| Compound | Space group | Theory | Remark | Directionally averaged hole effective mass (harmonic mean) [m_e] |
|---|---|---|---|---|
| Ga2Al2Sb3As | Fmm2 | GGA-PBEsol | doubtful: the gap is so narrow that the bands may be inverted | 0.103 |